monoclinic HfO2 (P21/c), C on O's site next to Ta on Hf's site, charge -2, spin 1/2, on the O site with 4 Hf at a mean 2.20 Å, about C1 symmetry, nucleus: Hf with 6 O at 2.08 to 2.30 Å and 1 C at 2.15 Å, 3.9 Å from the atom with the most spin / HSE (remark: hardly checked against measurements for such a metal; the isotropic part lacks core polarization) / hafnium-177 hyperfine interaction tensor eigenvalue closest to zero: 9.64 MHz / hafnium-177 hyperfine interaction tensor eigenvalue with the middle absolute value: 11.2 MHz / ¹⁷⁷Hf A-tensor eigenvalue of largest magnitude: 13.3 MHz